CaY₂O₄ (Cmcm, orthorhombic) / r²SCAN+D3(BJ) / low-frequency dielectric constant 25.9
LaSe₂ (lanthanum diselenide) (Immm, orthorhombic), +0.75% biaxial strain in the (010) plane / r2SCAN / strain energy 0.879 meV/atom / half-trace of the in-plane stress tensor (compression negative) 0.624 GPa
TaNi₆Sn (P4/mmm, tetragonal), on the lattice of TaPt6Sn / r2SCAN (remark: without LO-TO splitting) / highest-frequency Γ mode without LO–TO splitting 166 cm⁻¹
Cd₂HgSTe₂ (P3m1, trigonal) / r2SCAN / lattice parameter a 4.485 Å / c 10.98 Å / density ρ 6.190 g/cc / mean NN distance 2.694 Å